Simulation summary

Within rev-vdW-DF2, the surface reaction HfNF<sub>3</sub>_ads → HfF<sub>3</sub>_ads + N_ads on HfN(100) terminated by both Hf and N atoms (remark: the saddle has no imaginary mode on a rigid slab) is found to have a transition-state Hf–N bond length for the bond being broken of 3.00 Å, a Q<sub>ads</sub>^TS (Bader, net) of -1.67 e and a ZPE correction to the forward barrier of -0.04 eV.